Calculated properties

Calculations on the reaction SiMe3(NMe2) → SiMe3* + NMe2* (dissociative adsorption) on bare Si(100) with asymmetric dimers in a p(2×2) arrangement (1.18 nm² cell) with r²SCAN+rVV10 yield a TS distance between the two Si atoms that become bonded of 2.66 angstrom, a d(N–Si) at the TS (bond formed) of 1.85 angstrom, a TS bond length of the Si–N bond that is cleaved of 2.32 angstrom and a lower bound on ν‡ (imaginary mode, absolute value) of 147 1/cm.
With r²SCAN+rVV10, we obtain for the reaction Si2H6(g) → SiH3* + SiH3* (dissociative adsorption) at the two atoms of one dimer (bare Si and bare Si) on otherwise H-covered Si(001)-2×1, with one C atom in the nearest like top site that isn't bonded to the site (2.36 nm² cell) a Si-Si distance at the transition state (a bond that the reaction forms, shorter of two) of 2.81 Å, a Si-Si distance at the transition state (a bond that the reaction forms, longer of two) of 3.30 Å, a TS bond length of the Si–Si bond that is cleaved of 2.45 angstrom and a lower bound on ν‡ (imaginary mode, absolute value) of 128 1/cm.